NOTi6 in P-31c, No. 163 by r2SCAN meta-GGA → imaginary part of the interband dielectric function averaged over 800–2500 nm 36.2, average 700–1350 nm optical absorption per particle volume for a small spherical nanoparticle in water 4.3 μm² per μm³, average 400–700 nm optical absorption per particle volume for a small spherical nanoparticle in water 14.0 μm² per μm³
BiTe3Y4 in Pm-3m, No. 221 by r2SCAN meta-GGA → imaginary part of the interband dielectric function averaged over 800–2500 nm 2.8, average 700–1350 nm optical absorption per particle volume for a small spherical nanoparticle in water 22.7 μm² per μm³, average 400–700 nm optical absorption per particle volume for a small spherical nanoparticle in water 14.5 μm² per μm³
Na2PtIn in F-43m by r2SCAN meta-GGA → imaginary part of the interband dielectric function averaged over 800–2500 nm 26.1, average 700–1350 nm optical absorption per particle volume for a small spherical nanoparticle in water 3.6 μm² per μm³, average 400–700 nm optical absorption per particle volume for a small spherical nanoparticle in water 36.1 μm² per μm³
NbO3V2 in P4/mmm, No. 123 by r2SCAN meta-GGA → imaginary part of the interband dielectric function averaged over 800–2500 nm 25.9, average 700–1350 nm optical absorption per particle volume for a small spherical nanoparticle in water 6.6 μm² per μm³, average 400–700 nm optical absorption per particle volume for a small spherical nanoparticle in water 19.6 μm² per μm³
V2C in P42/mnm by r2SCAN meta-GGA → imaginary part of the interband dielectric function averaged over 800–2500 nm 36.1, average 700–1350 nm optical absorption per particle volume for a small spherical nanoparticle in water 4.8 μm² per μm³, average 400–700 nm optical absorption per particle volume for a small spherical nanoparticle in water 13.5 μm² per μm³
U2Cr2C3 in C2/m by r2SCAN meta-GGA → imaginary part of the interband dielectric function averaged over 800–2500 nm 53.3, average 700–1350 nm optical absorption per particle volume for a small spherical nanoparticle in water 4.1 μm² per μm³, average 400–700 nm optical absorption per particle volume for a small spherical nanoparticle in water 12.4 μm² per μm³
SZr2 in P6_3/mmc, No. 194 by r2SCAN meta-GGA → imaginary part of the interband dielectric function averaged over 800–2500 nm 19.6, average 700–1350 nm optical absorption per particle volume for a small spherical nanoparticle in water 4.1 μm² per μm³, average 400–700 nm optical absorption per particle volume for a small spherical nanoparticle in water 16.6 μm² per μm³